Calculated properties

## 2H-WSe2 (P63/mmc), N on Se's site next to N on Se's site, 2H polytype, at the measured lattice, charge 0, Cs symmetry, local vibrational mode: the 5th highest of 8
DFT-r2SCAN results
harmonic wavenumber shift Δν for double ¹⁵N-for-¹⁴N substitution of the defect's two nitrogen atoms: -17.8 cm^-1

## Si(100)-(2×1), with one F on each dimer atom, Zr atom (in C9H17N2Zr; bonded to 2 N and 5 C, and to 2 F of the surface) of reacted ZrCp(NMe2)3 (split into C9H17FN2Zr (with F from the slab, on F) and C2H6N (on Si)), coverage 0.85 per nm²
PBEsol ΔSCF on r²SCAN+rVV10 geometries results
remark: its lab check passed, but had no case like this; its calibration, in a metal, may not carry over; other products may be lower; less sure for a transition metal in a compound
Zr 3d5/2 binding energy (referenced to the vacuum level of the adsorbate-free surface, calibrated to one measured line): 186.14 eV

## amorphous InGaZnO_x (In/Ga/Zn molar ratio 3/2/1), O atom (bonded to 2 In and 1 Ga; 3.34 Å from the defect) at an O vacancy holding one H (charge +1; as H on metal; the missing O was bonded to 2 In and 1 Ga; nearest metals Ga at 1.8 Å, In at 2.2 Å, In at 2.3 Å, In at 3.6 Å and Ga at 3.7 Å)
LAK on r²SCAN geometries results
remark: such values missed their lab check; a learned potential made the glass
¹⁷O quadrupolar coupling constant C_Q: -3.40 MHz

## a free-standing (011) film of 8 cation layers cut from polar orthorhombic (Pca21) Hf0.5Zr0.5O2, polar axis c, Hf and Zr in alternate planes, with 1 × (O replaced by NH) on each face per 37 Å² cell
r²SCAN+rVV10 results
remark: not checked against measurements; it may have no barrier to the lower form; only metastable
average Bader charge on the cations of cation plane 7, counting from the surface with positive polarization charge: 2.62 e
average Bader charge on the cations of cation plane 8, counting from the surface with positive polarization charge: 2.58 e